Computed values

crystal & space group & theory & remark & mixing energy relative to Mo$_{2}$SeTe$_{3}$ and W$_{2}$SeTe$_{3}$ in the Pmm2 structure [meV atom⁻¹] \\
\hline
MoWSeTe$_{3}$ & Pmm2 & PET-OMat-S (machine-learned potential) & doubtful: it includes the strain energy of another functional's geometry & -3.613 \\